Computed values

We ran r2SCAN ΔSCF on r2SCAN+rVV10 geometries on an F atom (in F5W; bonded to W, and to Mg of the surface; one of 3 alike) of the adsorbed product of the step WF6 → WF5* + F* on bare MgO(100) (coverage 0.71 per nm²) (remark: not checked against measurements; the product may have lower forms) and found that its F 1s binding energy shift relative to F bonded to W in gas-phase WF₆ is -3.98 eV, its initial-state contribution to the fluorine 1s chemical shift from fluorine bonded to tungsten in WF₆ vapour is -3.20 eV and its final-state contribution to the F 1s core-level shift relative to F bonded to W in gas-phase WF₆ is -0.78 eV.

We ran PBEsol ΔSCF on r2SCAN+rVV10 geometries on an F atom (bonded to 3 Hf of the surface) of reacted ClF3 (split into ClF (on O) and 2 × F (on Hf)) on HfO₂(1̄11) (monoclinic, clean surface) (θ = 0.76 nm⁻²) (remark: not checked against measurements; other products may be lower) and found that its core-level F 1s binding-energy shift relative to F bonded to Cl in gaseous ClF₃, a mean over 3 such atoms is -2.48 eV.